Calculated properties

Q: What does r²SCAN + T-matrix and Boltzmann transport give for $\mathrm{N_{C}}$ in 4H-carborundum (4H polytype, hexagonal (h) C site, charge +1, no free-carrier scattering, 1e20 defects/cm³) (remark: this method missed its lab check on dopants that give free carriers; the defect's scattering is probably a little low)?
A: The phonon thermal conductivity normal to the c-axis at 300 K is 441 W/(m K) and the lattice thermal conductivity along the c axis at 300 K is 356 W/(m K).

Q: What does r²SCAN + T-matrix and Boltzmann transport give for $\mathrm{Si_{Ga}}$ in GaN (gallium(III) nitride) (charge +1, no free-carrier scattering, 1e20 defects/cm³, averaged over directions) (remark: this method missed its lab check on dopants that give free carriers; the defect's scattering is probably a little low)?
A: The phonon thermal conductivity at 300 K with defect-induced force-constant changes but no mass difference is 188 W/(m K).

Task: estimate the PBEsol (partly with r²SCAN force constants) + T-matrix and Boltzmann transport result for $\mathrm{Mg_{i}}$ in ZnInGaO$_{4}$ (IGZO) in R3m (ordered model, charge +2, no free-carrier scattering, 1e20 defects/cm³, averaged over directions) (remark: the same calculation in r2SCAN missed its lab check on dopants that give free carriers; the defect's scattering is probably a little low; the real, disordered material conducts heat much less well).
Answer: LTC at 300 K with the defect modelled as massless and altering only the interatomic force constants 18.5 W/(m K)

Q: What does r²SCAN + T-matrix and Boltzmann transport give for $\mathrm{Y_{Sn}}$ in rutile stannic oxide in P4$_{2}$/mnm (charge -1, no free-carrier scattering, 1e20 defects/cm³) (remark: this method missed its lab check on dopants that give free carriers; the defect's scattering is probably a little low)?
A: The phonon thermal conductivity normal to the c-axis at 300 K is 34.6 W/(m K) and the lattice thermal conductivity along the c axis at 300 K is 51.1 W/(m K).

Task: estimate the PBEsol (partly with r²SCAN force constants) + T-matrix and Boltzmann transport result for $\mathrm{H_{N}}$ in β-trisilicon tetranitride (2c (on the threefold axis) N site, neutral, H relaxed off the site, 1e20 defects/cm³) (remark: the same calculation in r2SCAN missed its lab check; this method makes the pure crystal's conductivity far too high; rough, as an atom is too loosely held to be harmonic).
Answer: phonon thermal conductivity normal to the c-axis at 300 K 46.5 W/(m K) and lattice thermal conductivity along the c axis at 300 K 95.4 W/(m K)

Task: estimate the PBEsol (partly with r²SCAN force constants) + T-matrix and Boltzmann transport result for $\mathrm{Br_{Si}}$ in Si (elemental silicon) (charge +1, no free-carrier scattering) (remark: the same calculation in r2SCAN missed its lab check on dopants that give free carriers; rough, as its electronic state depends on the k-points).
Answer: 300 K lattice thermal conductivity at a defect density of 1E17 cm-3 130 W/(m K), κ$_{ph}$ (T = 300 K, n$_{def}$ = 1 × 10¹⁸ cm⁻³) 125 W/(m K), phonon thermal conductivity at 300 K and a defect density of 1 × 10¹⁹ cm⁻³ 99.7 W/(m K) and lattice thermal conductivity (LTC) with 1 × 10^20 defects/cm^3 at T = 300 K 52.7 W/(m K)

Task: estimate the PBEsol (partly with r²SCAN force constants) + T-matrix and Boltzmann transport result for $\mathrm{Hf_{Al}}$ in alpha-aluminium oxide in R$\bar{3}$c (neutral, 1 unpaired electron, 1e20 defects/cm³, averaged over directions) (remark: the same calculation in r2SCAN missed its lab check; leaves out scattering by the defect's spin or reorientation; may not be converged in the phonon mesh; the force constants are rough; sensitive to a small gap between the defect's levels).
Answer: lattice thermal conductivity at 300 K with defect scattering from the mass difference only 26.1 W/(m K) and phonon thermal conductivity at 300 K with defect-induced force-constant changes but no mass difference 32.5 W/(m K)

Task: estimate the HSE06 (partly with r²SCAN force constants) + T-matrix and Boltzmann transport result for $\mathrm{B_{P}}$ in zinc-blende aluminium phosphide (charge -2, no free-carrier scattering, 1e20 defects/cm³) (remark: the same calculation in r2SCAN missed its lab check on dopants that give free carriers; the defect's scattering is probably a little low).
Answer: phonon thermal conductivity at 300 K with defect-induced force-constant changes but no mass difference 88.7 W/(m K)

Q: What does HSE06 (partly with r²SCAN force constants) + T-matrix and Boltzmann transport give for $\mathrm{Si_{N}}$ in AlN (aluminium nitride) (charge -1, no free-carrier scattering, 1e20 defects/cm³, averaged over directions) (remark: the same calculation in r2SCAN missed its lab check on dopants that give free carriers; the change in the bonds probably reaches beyond the atoms calculated)?
A: The lattice thermal conductivity at 300 K with defect scattering from the mass difference only is 304 W/(m K).

Task: estimate the PBEsol (partly with r²SCAN force constants) + T-matrix and Boltzmann transport result for $\mathrm{La_{Al}}$ in AlAs (aluminium arsenide) (neutral, 1e20 defects/cm³) (remark: the same calculation in r2SCAN missed its lab check; from a small supercell, whose images affect the defect strongly).
Answer: lattice thermal conductivity at 300 K with defect scattering from the mass difference only 31.8 W/(m K) and phonon thermal conductivity at 300 K with defect-induced force-constant changes but no mass difference 22.0 W/(m K)

Q: What does HSE06 (partly with r²SCAN force constants) + T-matrix and Boltzmann transport give for $\mathrm{Sb_{In}}$ in InP (indium(III) phosphide) (charge +2, no free-carrier scattering) (remark: the same calculation in r2SCAN missed its lab check on dopants that give free carriers; the defect's scattering is probably a little low)?
A: The 300 K lattice thermal conductivity at a defect density of 1E17 cm-3 is 71.7 W/(m K), the κ$_{ph}$ (T = 300 K, n$_{def}$ = 1 × 10¹⁸ cm⁻³) is 71.1 W/(m K), the phonon thermal conductivity at 300 K and a defect density of 1 × 10¹⁹ cm⁻³ is 66.2 W/(m K), the lattice thermal conductivity (LTC) with 1 × 10^20 defects/cm^3 at T = 300 K is 44.9 W/(m K) and the phonon heat conductivity for 1 × 10²¹ defects per cubic centimeter at 300 K is 21.1 W/(m K).

Task: estimate the r²SCAN + T-matrix and Boltzmann transport result for $\mathrm{Li_{i}}$ in Ge (germanium) (charge +1, no free-carrier scattering) (remark: this method missed its lab check on dopants that give free carriers).
Answer: 300 K lattice thermal conductivity at a defect density of 1E17 cm-3 60.4 W/(m K), κ$_{ph}$ (T = 300 K, n$_{def}$ = 1 × 10¹⁸ cm⁻³) 60.3 W/(m K), phonon thermal conductivity at 300 K and a defect density of 1 × 10¹⁹ cm⁻³ 59.5 W/(m K), lattice thermal conductivity (LTC) with 1 × 10^20 defects/cm^3 at T = 300 K 54.2 W/(m K) and phonon heat conductivity for 1 × 10²¹ defects per cubic centimeter at 300 K 38.9 W/(m K)

Q: What does PBEsol (partly with r²SCAN force constants) + T-matrix and Boltzmann transport give for $\mathrm{C_{Ga}}$ in GaP (gallium(III) phosphide) (charge -1, C relaxed off the site, no free-carrier scattering, 1e20 defects/cm³) (remark: the same calculation in r2SCAN missed its lab check on dopants that give free carriers; from a small supercell, whose images affect the defect strongly)?
A: The lattice thermal conductivity at 300 K with defect scattering from the mass difference only is 65.4 W/(m K).

Task: estimate the r²SCAN + T-matrix and Boltzmann transport result for $\mathrm{Fe_{i}}$ in cubic diamond (carbon) (charge +1, 1 unpaired electron, no free-carrier scattering) (remark: this method missed its lab check on dopants that give free carriers; leaves out scattering by the defect's spin or reorientation; rough, as it's largely extrapolated to long waves).
Answer: phonon heat conductivity for 1 × 10²¹ defects per cubic centimeter at 300 K 127 W/(m K)

Q: What does PBEsol (partly with r²SCAN force constants) + T-matrix and Boltzmann transport give for $\mathrm{B_{Be}}$ in bromellite (beryllia) (charge -1, B relaxed off the site, no free-carrier scattering, 1e20 defects/cm³, averaged over directions) (remark: the same calculation in r2SCAN missed its lab check on dopants that give free carriers; the defect's scattering is probably a little low)?
A: The phonon thermal conductivity at 300 K with defect-induced force-constant changes but no mass difference is 146 W/(m K).

Task: estimate the r²SCAN + T-matrix and Boltzmann transport result for a vacancy on O's site in alpha-Ga2O3 in R-3c (charge +2, no free-carrier scattering, 1e20 defects/cm³) (remark: this method missed its lab check on dopants that give free carriers; the defect's scattering is probably a little low; the change in the bonds probably reaches beyond the atoms calculated; a lower structure may have been missed; this charge state may not be the stable one).
Answer: phonon thermal conductivity normal to the c-axis at 300 K 13.8 W/(m K) and lattice thermal conductivity along the c axis at 300 K 14.4 W/(m K)

Task: estimate the PBEsol (partly with r²SCAN force constants) + T-matrix and Boltzmann transport result for $\mathrm{Se_{O}}$ in ZnO (zinc(II) oxide) (neutral, 1e20 defects/cm³) (remark: the same calculation in r2SCAN missed its lab check).
Answer: phonon thermal conductivity normal to the c-axis at 300 K 28.6 W/(m K) and lattice thermal conductivity along the c axis at 300 K 32.7 W/(m K)

Q: What does HSE06 (partly with r²SCAN force constants) + T-matrix and Boltzmann transport give for $\mathrm{Ni_{i}}$ in c-boron nitride (charge +2, 2 unpaired electrons, no free-carrier scattering) (remark: the same calculation in r2SCAN missed its lab check on dopants that give free carriers; the defect's scattering is probably a little low; leaves out scattering by the defect's spin or reorientation)?
A: The 300 K lattice thermal conductivity at a defect density of 1E17 cm-3 is 898 W/(m K), the κ$_{ph}$ (T = 300 K, n$_{def}$ = 1 × 10¹⁸ cm⁻³) is 849 W/(m K), the phonon thermal conductivity at 300 K and a defect density of 1 × 10¹⁹ cm⁻³ is 627 W/(m K) and the lattice thermal conductivity (LTC) with 1 × 10^20 defects/cm^3 at T = 300 K is 274 W/(m K).

Task: estimate the PBEsol (partly with r²SCAN force constants) + T-matrix and Boltzmann transport result for $\mathrm{B_{i}}$ in bixbyite indium sesquioxide in Ia$\bar{3}$ (charge +3, no free-carrier scattering) (remark: the same calculation in r2SCAN missed its lab check on dopants that give free carriers; the defect's scattering is probably a little low).
Answer: 300 K lattice thermal conductivity at a defect density of 1E17 cm-3 12.8 W/(m K), κ$_{ph}$ (T = 300 K, n$_{def}$ = 1 × 10¹⁸ cm⁻³) 12.7 W/(m K), phonon thermal conductivity at 300 K and a defect density of 1 × 10¹⁹ cm⁻³ 12.1 W/(m K) and lattice thermal conductivity (LTC) with 1 × 10^20 defects/cm^3 at T = 300 K 9.21 W/(m K)

Q: What does HSE06 (partly with r²SCAN force constants) + T-matrix and Boltzmann transport give for $\mathrm{F_{O}}$ in m-hafnium dioxide (threefold O site, charge -1, no free-carrier scattering, 1e20 defects/cm³, averaged over directions) (remark: the same calculation in r2SCAN missed its lab check on dopants that give free carriers; the change in the bonds probably reaches beyond the atoms calculated; the host's anharmonic force constants fit less well than usual)?
A: The lattice thermal conductivity at 300 K with defect scattering from the mass difference only is 13.0 W/(m K).

Q: What does r²SCAN + T-matrix and Boltzmann transport give for $\mathrm{Zn_{Zr}}$ in monoclinic zirconium oxide (charge -2, no free-carrier scattering, 1e20 defects/cm³, averaged over directions) (remark: this method missed its lab check on dopants that give free carriers; the defect's scattering is probably a little low; the host's anharmonic force constants fit less well than usual)?
A: The phonon thermal conductivity at 300 K with defect-induced force-constant changes but no mass difference is 8.30 W/(m K).

Task: estimate the r²SCAN + T-matrix and Boltzmann transport result for Y on B's site in cubic BAs in F-43m (neutral, Y relaxed off the site, like an interstitial beside a vacancy, 1e20 defects/cm³) (remark: this method missed its lab check).
Answer: lattice thermal conductivity κ$_{L}$ at 300 K for a boundary mean free path of 20 nm 15.1 W/(m K), lattice thermal conductivity κ$_{L}$ at 300 K for a boundary mean free path of 100 nm 31.0 W/(m K) and lattice thermal conductivity κ$_{L}$ at 300 K for a boundary mean free path of 1000 nm 48.2 W/(m K)